DFT results

Ga2P3O9F3 (No. 176); r2SCAN+SOC; valence-band spin splitting 0.00 meV; k-linear spin-splitting coefficient of the valence band 0.00 eV Å; energy separation of the spin-split conduction bands 0.00 meV; spin-splitting parameter α of the conduction band 0.00 eV Å
Ag4Cl3F (No. 59); r2SCAN shifted to the HSE06 gap; refractive index for 589 nm light polarised parallel to the a-axis 2.08; refractive index along the b axis at 589 nm 2.04; index of refraction for c-polarized light (589 nm) 2.08
CsLi2Cu2Br6 (No. 12); r2SCAN+U+rVV10; mean Cs Bader volume 35.7 Å3; mean Li Bader volume 3.9 Å3; mean Cu Bader volume 13.3 Å3; mean Br Bader volume 35.4 Å3
MgWB4 (No. 71); r²SCAN; mean atomic volume 9 Å³ per atom
Sc4Pd2InGa (No. 166); r²SCAN; color coordinate L* 67; CIE a* 1; color parameter b* -1; CIELAB chroma C* 1
K2La(NO3)5·2H2O (No. 43); r²SCAN; effective mass of electrons along the crystallographic a axis 8.9 mₑ; c-axis electron effective mass 29 mₑ
K4U3TiN8 (No. 5); r²SCAN; K 3p orbital occupancy per atom 6.0; centre of gravity of the occupied K 3p states with respect to the top of the valence band -15.02 eV; U 6d orbital occupancy per atom 1.8; centre of gravity of the occupied U 6d states with respect to the top of the valence band -3.62 eV; U 5f orbital occupancy per atom 2.6; centre of gravity of the occupied U 5f states with respect to the top of the valence band -1.82 eV
Ba3Pb2ThO9 (No. 164); HSE; calculated VBM–CBM gap 1.9 eV